Computed values

r2SCAN run on Nb5Si3 [I4/mcm], interstitial He finished: binding energy of one added He atom = -3.52 eV, volume that one added He atom takes up = 4.2 Å³, change of the cell's net moment with one He atom added = 0.00 μB